Computed values

Task: estimate the r2SCAN result for Zr3N2 (R-3c).
Answer: ΔE_f -1.58 eV/atom